Formula, Space group, System, Method, Remark, Result
gaseous SeMe(OtBu), -, name: (tert-butoxo)(methyl)selenium, ωB97X-D3(BJ), -, Se Hirshfeld charge 0.11 e; total Hirshfeld charge of the methyl group 0.01 e; net Hirshfeld charge on the OtBu ligand -0.12 e
"clean Y2O3(111) (bixbyite, space group Ia-3)", -, "F atom (in C5HF6O2; bonded to C; one of 5 alike) of reacted hexafluoroacetylacetone (enol) (split into C5HF6O2 (on Y) and H (on O)), surface coverage 0.52 nm⁻²", r2SCAN on r2SCAN+rVV10 geometries, other products may be lower, "atoms-in-molecules (AIM) charge on F in the ground state -0.66 e; Bader charge of F with the core hole (hole charge included) 0.07 e; ΔN_Bader of the adsorbate (core-hole state minus ground state, overestimates charge transfer) 0.12; initial-state ΔBE(F 1s) range across like atoms (max − min) 0.08 eV"
glassy Na2Si2O5, -, "reaction Na-O + NH3 → Na-NH2 + H-O of one molecule with one Na-O bond, at one typical 2.33 Å bond of the attacked NaO5 unit, leaving-group O attached to 1 Si and 3 Na, its other bonds at 94°, 101° and 113° to this one", r2SCAN+rVV10, a learned potential made the glass; the attacked bond doesn't fully break, theoretical gamma-point energy gap of the simulation cell at the TS geometry 2.55 eV; theoretical product-state energy gap of the cell at the Gamma point 2.16 eV
gaseous PtCl2(cod), -, "name: dichloro(1,5-cyclooctadiene)platinum", binary-encounter-Bethe (BEB) theory on G0W0 levels//ωB97X-D3(BJ), not checked against measurements, total cross section for ionization by electron impact at 10 eV 0.348 Å²; total cross section for ionization by electron impact at 12 eV 2.15 Å²; total cross section for ionization by electron impact at 15 eV 6.39 Å²; total cross section for ionization by electron impact at 20 eV 14.0 Å²; total cross section for ionization by electron impact at 30 eV 24.8 Å²; total cross section for ionization by electron impact at 50 eV 33.3 Å²
exit-channel complex of the protolysis RuClF4(g) + HCl(g) → RuCl2F3(g) + HF(g), -, quartet electronic state, ωB97X-D3(BJ), -, separation of the hydrogen and fluorine atoms between which the reaction forms a bond 0.94 Å; H–F Mayer BO (bond made in the reaction) 0.90
diamond cubic Si, "Fd-3m, cubic", "Cr interstitial neighboring Ga at a substitutional site, charge +1, spin 2, about Cs symmetry, nucleus: Cr with 1 Ga at 2.46 Å and 9 Si at 2.52 to 2.82 Å, part of the defect and with the most spin", r2SCAN on HSE06 geometries, -, site spin magnetisation (Voronoi-cell integration) 3.527 electrons
amorphous gallium zinc oxide with an atomic Ga:Zn ratio of 1:5, -, "O vacancy holding one H (charge 0; as H on metal; the missing O was bonded to 4 Zn; nearest metals Zn at 1.8 Å, Zn at 1.9 Å, Zn at 2.1 Å, Zn at 2.4 Å and Zn at 3.6 Å)", DFT-HSE06, not checked against measurements; a learned potential made the glass, energy relative to the average of the two neighboring charge states (positive if this form is never stable) 0.52 eV
"Ru(0001), with a quarter layer of O in hcp hollows (2×2)", -, "Cl atom (in Cl4W; bonded to W, and to Ru of the surface) of reacted WCl6 (split into Cl4W (on O and Ru) and 2 × Cl (on Ru)), coverage 0.99 per nm²", RPBE ΔSCF on r2SCAN+rVV10 geometries, not checked against measurements; other products may be lower, "BE(Cl 2p3/2) + Φ(adsorbate-free surface) − BE(Cl 2p3/2, Cl bonded to W in WCl6 gas) -1.44 eV"
subsurface interstitial N under the Si-terminated tetragonal MoSi2(112) surface, -, "the most weakly bound atom of an adsorbed layer of 4.8 N atoms/nm² (4 per cell), with the others left on the surface, most stable site up to 2.15 Å deep", rev-vdW-DF2, -, r(N–nearest Mo) 2.17 Å
polar orthorhombic (Pca21) Hf0.5Zr0.5O2 with Gd on 12.5% of the cation sites and compensating vacancies on 3.12% of the O sites, -, "(001) film at +2% biaxial strain, one quasi-random Hf14Zr14Gd4O62 cell, uniform polarization reversal with oxygen crossing the cation planes, through Pbcm", HSE06 on r2SCAN+rVV10 geometries, 4f levels left out, theoretical band gap (at the transition state) 4.69 eV
InGaZnO4, P2/m, "Li on Zn's site next to Sn on Ga's site, with its cations ordered, net spin 1 μB at charge +1 and 0 μB at charge 0", HISS, from an extrapolated curve; such values missed their lab check, "reorganisation energy λ for q = +1, starting at the q = 0 equilibrium geometry 1.21 eV; Huang–Rhys S of the final charge state +1 after a vertical transition at the geometry of charge state 0 35"
"wurtzite GaN alloyed with Be and Si at 4.17% and 4.17% of the cation sites, respectively", -, "0 GPa, Ga44Be2Si2N48 quasirandom supercell, single configuration", r2SCAN+rVV10, -, ECN of Ga 4.0; mean bond distance of Ga to its bonded neighbours 1.940 Å; ECN of Be 3.9; mean bond distance of Be to its bonded neighbours 1.812 Å; ECN of Si 4.0; mean bond distance of Si to its bonded neighbours 1.775 Å
CH2CHCCH adsorbed on Al-terminated NiAl(100), -, -, detailed balance with unit sticking on RPBE//rev-vdW-DF2, the same calculation in rev-vdW-DF2 missed its lab check on binding energies, log10(kd/s⁻¹) for desorption at 200 °C -10.6; log10(kd/s⁻¹) for desorption at 300 °C -5.4; log10(kd/s⁻¹) for desorption at 400 °C -1.8
anatase TiO2(001) ALD starting surface with 4.7 terminal hydroxyls (OH) per nm², -, "reaction O-Ti(NMe2)3* → O-TiH(NMe2)2* + MeN=CH2 (β-hydride elimination; following O-H* + Ti(NMe2)4 → O-Ti(NMe2)3* + HNMe2; the grafted Ti is bonded to one O of the surface), 1.28 nm² surface cell", r2SCAN+rVV10, the starting surface has a lower form, "d(Ti-H) of the new bond, product 1.73 Å"
bulk solid phase of SnF4, I4/mmm, etch reaction SnF4(s) + HBr(g) → SnF3Br(g) + HF(g), r2SCAN+rVV10, -, energy of the overall reaction per atom removed 1.52 eV
Si0.5Ge0.5(100)-(2×1) with the single dangling bond of every dimer atom passivated by H, -, "band of the Ge-H stretch of GeH bonded to Ge and two Si (one mode per cell) at the reacting site before the step Si-H* + Hf(NEtMe)4 → Si-Hf(NEtMe)3* + HNEtMe, cell area 1.2 nm²", DFT-PBEsol, not checked against measurements; one random arrangement of the alloy, IIR per cell (E ⊥ surface) 14 km/mol